Within PBEsol, substitutional Pd on the Si site in 3C-silicon carbide (space group F-43m) (charge state +2) (remark: from a small supercell, whose images affect the defect strongly) is found to have an interatomic separation r(Pd-C) for the 4 C atoms closest to Pd of 2.00 angstrom and a Pd–C bond-stretching force constant (4 nearest C neighbours) of 8.0 eV/Å².